Simulation summary

With r²SCAN, we obtain for the (11$\bar{2}$0) facet of hexagonal Li$_6$AsSb (space group P$\bar{6}$m2) (film thickness 11.2 Å) a surface energy of 0.6 J/m^2.

Calculations on the (1 1 0) facet of orthorhombic FeCo$_4$Pt$_5$ (space group Pmmm) (film thickness 4.3 Å) with r²SCAN yield a surface energy of 1.8 J/m^2.

Calculations on the (0 1 0) facet of monoclinic InAlPSb (space group Cc) (film thickness 8.5 Å) with PBEsol+D3(BJ) (remark: doubtful: it includes the strain energy of another functional's geometry) yield a surface energy of 0.9 J/m^2.

Calculations on the (1 0 1) facet of tetragonal Cs$_2$TeI$_4$ (space group I4/mmm) (film thickness 6.4 Å) with GGA-PBEsol yield a surface energy of 0.1 J/m^2.

With PET-OMat-S (machine-learned potential), we obtain for the (1 0 0) facet of monoclinic Zr$_6$MoAg (space group C2/m) (film thickness 9.3 Å) a surface energy of 1.4 J/m^2.

With GGA-PBEsol, we obtain for the (1 0 0) facet of tetragonal K$_3$InBr$_4$ (space group I4/mmm) (film thickness 6.5 Å) a surface energy of 0.1 J/m^2.

Calculations on the (1 0 0) facet of tetragonal SrAg$_5$In (space group I$\bar{4}$m2) (film thickness 3.6 Å) with HSE (remark: doubtful: it includes the strain energy of another functional's geometry) yield a surface energy of 0.8 J/m^2.

Calculations on the (010) surface of Rb2ZnGe (space group Cmcm) (19.6 Å film) with r²SCAN yield a surface energy of 0.5 J/m^2.

Calculations on the (110) surface of Zr3GaN (space group Cmcm) (9.7 Å film) with HSE (remark: doubtful: it includes the strain energy of another functional's geometry) yield a surface energy of 2.2 J/m^2.

Calculations on the (0 0 1) facet of monoclinic MgHf$_2$S$_4$ (space group C2/m) (film thickness 11.0 Å) with WC (remark: doubtful: it includes the strain energy of another functional's geometry) yield a surface energy of 1.7 J/m^2.

Calculations on the (1 0 0) facet of tetragonal MgZn$_2$Te$_3$ (space group I$\bar{4}$m2) (film thickness 8.7 Å) with MS0 (remark: doubtful: it includes the strain energy of another functional's geometry) yield a surface energy of 0.3 J/m^2.

Calculations on the (0 1 0) facet of triclinic LiC$_2$HO$_2$ (space group P$\bar{1}$) (film thickness 14.1 Å) with HSE yield a surface energy of 0.3 J/m^2.

Calculations on the (110) surface of SrRhAuGa2 (space group P4/nmm) (8.7 Å film) with MS-B86bl (remark: doubtful: it includes the strain energy of another functional's geometry) yield a surface energy of 1.0 J/m^2.

Calculations on the (1 1 0) facet of tetragonal ZrNb$_4$Mn$_5$ (space group P4/mmm) (film thickness 6.5 Å) with r²SCAN (remark: doubtful) yield a surface energy of 2.0 J/m^2.

With PET-MAD-S 1.6+D3(BJ) (machine-learned potential), we obtain for the (11$\bar{2}$0) facet of trigonal SrBi$_2$O$_6$ (space group P$\bar{3}$1m) (film thickness 11.2 Å) a surface energy of 1.2 J/m^2.

Calculations on the (11-20) surface of InGaNAs (space group R3m) (9.3 Å film) with PET-OMat-S (machine-learned potential) yield a surface energy of 0.2 J/m^2.

Calculations on the (110) surface of In2PSb (space group I-42d) (6.6 Å film) with HSE yield a surface energy of 0.6 J/m^2.

With mBEEF, we obtain for the (1 0 0) facet of monoclinic Pt$_5$Ni$_4$ (space group C2/m) (film thickness 8.0 Å) (remark: doubtful: it includes the strain energy of another functional's geometry) a surface energy of 1.7 J/m^2.

Calculations on the (100) surface of LaRuAsO (space group P4/nmm) (8.2 Å film) with HSE (remark: doubtful: it includes the strain energy of another functional's geometry) yield a surface energy of 1.4 J/m^2.

With r²SCAN, we obtain for the (0 0 1) facet of monoclinic ScCr$_2$Te$_4$ (space group C2/m) (film thickness 12.2 Å) a surface energy of 0.8 J/m^2.

With r²SCAN, we obtain for the (101) surface of EuFe2P2 (space group I4/mmm) (10.6 Å film) a surface energy of 1.2 J/m^2.

Calculations on the (1 0 0) facet of tetragonal Hf$_4$Ru$_3$Ir (space group I4/mmm) (film thickness 11.4 Å) with r²SCAN yield a surface energy of 2.1 J/m^2.

With GGA-PBEsol, we obtain for the (0 0 1) facet of tetragonal HfNi$_4$P$_2$ (space group P4$_2$/mnm) (film thickness 7.1 Å) a surface energy of 2.3 J/m^2.

Calculations on the (0 0 1) facet of orthorhombic LaIrIn$_2$ (space group Cmcm) (film thickness 4.1 Å) with rev-vdW-DF2 (remark: doubtful: it includes the strain energy of another functional's geometry) yield a surface energy of 1.2 J/m^2.